First-principles data

* AlInO2Cl2 in Pmm2: r²SCAN+D3(BJ) hole eff. mass (directional harmonic avg.) 1.554 m_e
* In5Ga2As3P4 in R3m: PET-MAD-S 1.6 (machine-learned potential) Hill-averaged shear modulus GH 31.27 GPa, Hill Young's modulus EH 80.41 GPa, elastic stiffness c11 108.5 GPa, elastic stiffness c12 41.58 GPa, elastic stiffness c13 34.53 GPa, elastic stiffness c33 125.3 GPa
* barium niobium oxide Ba2Nb2O7 in C2/m, [010] axis strained uniaxially by +1.5%: PBEsol strain energy per atom 0.301 meV/atom, axial stress under uniaxial loading (tensile positive) 0.330 GPa
* LaNi2P2 in I4/mmm, at 5 GPa: r2SCAN ΔV/V -3.837 %
* C2Hf3N2Ti in Cmmm: r2SCAN electronic density of states near the Fermi level (within about 0.2 eV) 0.271 states/eV per atom
* Rh-Pt-Ni-Al compound Rh2PtNiAl4 in R-3m, applied [1-100]–[0001] shear of +3%: r2SCAN mean nearest-neighbour distance 2.526 Å, smallest first-neighbour distance of aluminum 2.493 Å, maximum first-shell bond length around aluminum 3.098 Å
* GeSi5Sn2 in P-42m, [110] axis strained uniaxially by +1.5%: PBEsol strain energy per atom 1.901 meV/atom, axial stress under uniaxial loading (tensile positive) 1.681 GPa
* BiIn2Ni4SbTi4 in I-4, ε_biax = -1.5% in the (001) plane: HSEsol calculated band gap 0.57 eV
* Mg-Pt-Pd compound MgPtPd2 in P4/mmm: MS1 electronic density of states near the Fermi level (within about 0.2 eV) 0.947 states/eV per atom, average Fermi velocity 3.976 10⁵ m/s
* SrPbSn2O6 in R3: GW (G0W0@HSE06) calculated band gap 4.39 eV
* strontium magnesium phosphide SrMg5P4 in P-3m1: rMS-RPBEl cell volume per atom 21.9 Å³ per atom
* BCdMg2N3 in P6_3/mmc: GAM (remark: without LO-TO splitting) highest phonon wavenumber at q = 0 (without LO–TO splitting) 1778 cm-1